We ran HSE06 on ordered Cd0.75Mg0.25S (R-3m, No. 166) and found that its computed direct band gap is 1.814 eV.
When C4H6N6S3 (C2/c, No. 15) is calculated with LDA, the computed direct band gap is 1.724 eV.
When C14H10 (P21) is calculated with HSEsol, the computed direct band gap is 3.546 eV.
When SrSc2HfO6 (R-3, No. 148) is calculated with HSE06, the computed direct band gap is 6.282 eV, the isotropic shear modulus μ (Hill approximation) is 73.95 GPa, the E_Hill is 189.2 GPa, the elastic stiffness c11 is 271.0 GPa, the elastic stiffness c12 is 109.7 GPa and the elastic stiffness c13 is 71.97 GPa.